Computed values

r2SCAN+rVV10 gives a freestanding (100)-oriented ZrO₂ thin film 3 cation layers thick, cut from the ferroelectric orthorhombic Pca2_1 phase (bulk polarization along c, pristine surfaces) (remark: not checked against measurements; it may have no barrier to the lower form; only metastable) an average bond length in cation layer 1 from the surface with the higher vacuum level of 2.053 Å, an average bond length in cation layer 2 from the surface with the higher vacuum level of 2.124 Å and an average bond length in cation layer 3 from the surface with the higher vacuum level of 2.060 Å.